Computed values

- amorphous Si36N22C28H54 (SiCN:H, [H] = 39 at.%), reaction Si-N + NH3 → Si-NH2 + H-N of one molecule with one Si-N bond, at one 1.77 Å bond picked for a low transition state, with the attacked Si bonded to 3 N and 1 C, and the leaving N to 3 Si at angles of 118° and 122° to the bond, in the product: r²SCAN+rVV10 (remark: the glass is a bond-switching model) Bader charge of the attacked Si 3.05 e, Bader charge of the leaving N -2.03 e, Bader charge of the molecule's N -1.68 e, Bader charge of the transferred H 0.48 e
- O_Ni in NiAl(100) (Al-terminated, site depth 1.4 Å), O relaxes off the site: rev-vdW-DF2 (remark: this method missed its lab check on pure metals; the clean slab may be magnetic) substitution energy (O taken from gaseous H2O minus H2, Ni returned to ferromagnetic solid Ni) -1.14 eV
- c-BN, S_N–C_N complex, charge +1, Cs symmetry: r2SCAN mean distance from C to 3 B neighbours (for the defect's C, 96-site cell, one k-point) 1.570 Å, net spin moment 1 μB
- an isolated pair of neutral He and F atoms, lowest electronic state found, head-on collision, by centre-of-mass energy: scalar-relativistic ωB97M-V (remark: not checked against measurements) distance of closest approach (at 1000 eV) 0.1308 Å, distance of closest approach (at 3000 eV) 0.0605 Å